Computed values

[r²SCAN on r²SCAN+rVV10 geometries] freestanding (001)-oriented antipolar Pbca Hf₀.₅Zr₀.₅O₂ thin film with a thickness of 6 cation layers, indexed on a 10.0 × 5.2 × 5.1 Å cell, Hf and Zr in alternate planes, bare, doped with 2 Y for Hf and 1 O vacancy per 53 Å² cell, dopants in the second cation layer (remark: not checked against measurements; includes a lasting rearrangement of the host): dissolution energy of bixbyite Y₂O₃ with displaced host cations forming monoclinic HfO₂ = -0.214 eV per Y, doping-induced shift of the dopant-side vacuum level relative to the far-side vacuum level = 1.12 eV
[PBEsol on r²SCAN+rVV10 geometries] free-standing wz-AlN(0001) (bulk space group P6_3mc, thickness of 7 cation layers), 2×2 cell, with 3 × (OH⁻ added on the positive face and H⁺ added on the negative face), doped with 1 Y for Al per 33 Å² cell, dopants in the outermost cation layer at the polarization's positive face (remark: not checked against measurements; includes a lasting rearrangement of the host): solution energy (taking up rock-salt YN and giving off wurtzite AlN) = -0.870 eV per Y